Simulation summary

Within GGA-PBEsol, the (001) surface plane of YNi2Zn4 [P42/mnm] (8.0 Å thin film) is found to have a workfunction of 4.32 eV.
Within HSE, a nanosheet of PdNb2S2Se4 [C2/m] (1 ML) (remark: doubtful) is found to have a workfunction of 5.43 eV.
The (101) surface plane of Mg5Y [P4/mmm] (10.0 Å thin film) was studied in r²SCAN+D3(BJ), where its workfunction equals 3.65 eV.
The (101) surface plane of Sc2ZrGa2 [P4/mbm] (12.3 Å thin film) was studied in GGA-PBEsol, where its workfunction equals 3.50 eV.
Within HSE, the (100) surface plane of Y5Bi4Se [I4/m] (4.8 Å thin film) is found to have a workfunction of 3.56 eV.
Within r²SCAN, the (110) surface plane of IrCoCuAl [F-43m] (4.1 Å thin film) is found to have a workfunction of 4.74 eV.
Within HSE, the (010) surface plane of Ti2Nb3N5 [C2/m] (8.6 Å thin film) is found to have a workfunction of 2.64 eV.
The (010) surface plane of CaAu2Zn5 [Immm] (11.1 Å thin film) was studied in GGA-PBEsol, where its workfunction equals 4.01 eV.
The (100) surface of V5Mo2 [C2/m] (9.0 Å film) was studied in DFT-LDA, where its workfunction equals 4.18 eV.
Within r²SCAN, the (311) surface plane of L12 MnNi3 (5.3 Å thin film) is found to have a workfunction of 4.31 eV.
Within HISS, the (100) surface plane of BaAg4Sb2 [P42/mnm] (12.7 Å thin film) is found to have a workfunction of 4.34 eV.
The (100) surface plane of SrAu2ZnGa [I-4m2] (6.4 Å thin film) was studied in HSE, where its workfunction equals 3.42 eV.
Within HSE, the (11-20) surface plane of VTlF2 [R-3m] (4.9 Å thin film) is found to have a workfunction of 3.05 eV.
The (10-10) surface plane of Sc2As [P-62m] (6.3 Å thin film) was studied in GGA-PBEsol, where its workfunction equals 3.51 eV.
Within r²SCAN, the (100) surface plane of CaIrGa3 [I4mm] (4.2 Å thin film) is found to have a workfunction of 3.41 eV.
Within MVS, the (100) surface plane of Nb2Si [I4/mcm] (9.2 Å thin film) is found to have a workfunction of 3.45 eV.
The (010) surface plane of Au4GeBi2 [P21/m] (9.2 Å thin film) was studied in HSE, where its workfunction equals 4.59 eV.
Within GGA-PBEsol, the (110) surface plane of Fe5PtPdNi3 [P4mm] (5.5 Å thin film) is found to have a workfunction of 4.85 eV.
Within r²SCAN+SOC, the (110) surface of NbRuRhAl [P4mm] (8.5 Å film) is found to have a workfunction of 4.41 eV.
Within DFT-LDA, a (101)-oriented film of Ta4FeRh (thickness of about 8 Å, with substitution of the outermost Fe by Ru) is found to have a workfunction of 4.29 eV.
The (101) surface plane of Fe3B2 [P4/mbm] (3.8 Å thin film) was studied in HSE (remark: doubtful), where its workfunction equals 4.41 eV.
Within vdW-DF-cx, the (110) surface plane of LiMoOsAl [F-43m] (8.5 Å thin film) is found to have a workfunction of 3.74 eV.
A (110)-oriented film of MgInSnBi (roughly 7 angstroms thick, using the ordered phase's crystallographic axes) was studied in HSE03 (remark: doubtful: this k-mesh is coarse for a metal), where its workfunction equals 4.05 eV.
Within r²SCAN, the (110) surface plane of CrGeO4 [I41md] (6.6 Å thin film) is found to have a workfunction of 7.06 eV.